DFT results

Crystal, System, Method, Al-N bond distance (bond to the leaving group) [Å]
the second intermediate in the aqueous cleavage of the Al-N bond of AlCl2(H2O)-NHAl(OH)2(H2O) (a cluster model of AlN) by HF2⁻, "3 further explicit waters, etchant at 1 mol/L, a path on which the metal first binds the new group; at this point: with the bond whole and a new group other than water on the metal", B3LYP-D4/C-PCM, 1.929